At the PBEsol level, WSnO₅ (space group Cm) shows a volume of 12.7 Å³ per atom.